{"formula": "gaseous Zn(iPr)Cl", "xc": "PBE0-D3(BJ)", "Zn-C bond length (central atom to ligand) [Å]": 1.938, "Zn-Cl bond length (central atom to ligand) [Å]": 2.097, "IAO charge on the central Zn [e]": 1.19, "Bader charge of the central Zn atom [e]": 0.90}
{"formula": "Nb-substituted 2H-WSe2 (P63/mmc, 2% of W replaced, N_Nb = 3.2×10²⁰ cm⁻³)", "case": "ordered uncharged dopants in a bulk layered crystal, r2SCAN+rVV10-optimized lattice of the undoped material, spin-orbit effects ignored", "xc": "LAK on r2SCAN+rVV10 geometries", "remark": "not checked against measurements", "energy of the conduction valley at 0.25 of the way from K to H relative to the band edge (undoped host) [eV]": 0.260, "change on doping in the energy of the conduction valley at 0.25 of the way from K to H relative to the band edge [eV]": 0.000, "depth of the valence valley at K below the valence band edge (undoped host) [eV]": 0.223, "change on doping in the depth of the valence valley at K below the valence band edge [eV]": -0.017}
{"formula": "InGaZnO4 (amorphous)", "case": "O atom (bonded to 1 In, 1 Ga and 2 Zn; 2.66 Å from the defect) at interstitial H (charge -1; as H on metal; nearest metals Zn at 1.7 Å, In at 1.8 Å, Ga at 2.9 Å, Zn at 3.0 Å and In at 3.2 Å)", "xc": "LAK on r2SCAN geometries", "remark": "such values missed their lab check; a learned potential made the glass; usually not the lowest form at this charge; includes a lasting rearrangement of the glass", "nuclear quadrupole coupling constant C_Q of ¹⁷O [MHz]": 3.18}
{"formula": "reaction Rh(C2H4)* → Rh* + C2H4* on Si-terminated MnP-type RhSi(011) (axes b < a < c)", "xc": "r2SCAN+rVV10//rev-vdW-DF2", "remark": "the same calculation in rev-vdW-DF2 missed its lab check", "energy barrier for the surface reaction from the adsorbed initial state [eV]": 1.33}
{"formula": "gas-phase reaction BI2 → BI + I", "xc": "PBE0-D3(BJ)", "remark": "not checked against measurements", "bond dissociation enthalpy at 298 K [kJ mol⁻¹]": 236.4, "ΔS(298 K, 1 bar) for the reaction [J/(mol K)]": 105}
{"formula": "bixbyite Y2O3", "case": "H interstitial defect (H_i), charge state +1, C1 symmetry", "xc": "RPBE at r2SCAN's lattice", "length of the defect's H-O bond [Å]": 0.999, "H···A distance (A = nearest acceptor faced by the defect H, here O) [Å]": 1.857}
{"formula": "NiCl2(10-14) surface", "case": "top Ni atom (originally bonded to 5 Cl) carrying 1 tfac (the surface has 1 Cl fewer; tfac = trifluoroacetylacetonate), A = 1.44 nm² per surface cell", "xc": "r2SCAN+rVV10", "Bader charge of the Ni atom [e]": 1.21, "total Bader charge on the ligands [e]": -0.65, "Ni atom outward displacement [Å]": 0.31, "d_min(Ni–surface) [Å]": 2.38, "number of bonds anchoring the nickel atom to the surface that remain": 4}
{"formula": "free pair of neutral fluorine atoms", "case": "lowest state found, E_int/Vnn, with Vnn the nuclear repulsion energy", "xc": "scalar-relativistic r2SCAN", "remark": "not checked against measurements", "screening function at an interatomic distance of 0.07 Å": 0.632, "screening function at an interatomic distance of 0.1 Å": 0.536, "screening function at an interatomic distance of 0.125 Å": 0.469, "screening function at an interatomic distance of 0.15 Å": 0.414, "screening function at an interatomic distance of 0.2 Å": 0.332, "screening function at an interatomic distance of 0.25 Å": 0.272}